1. fluorite TbO2 (Fm-3m), 4f electrons in the valence: RPBE local spin moment on Tb 6.21 Bohr magnetons; vs measured: ordered moment 6.25 μB (for Tb)
2. hexagonal close-packed Tb: DFT-LDA (remark: 4f moments left out) local spin moment on Tb 0.00 Bohr magnetons; vs measured: ordered moment 9.5 μB (hcp, for Tb, neutron diffraction)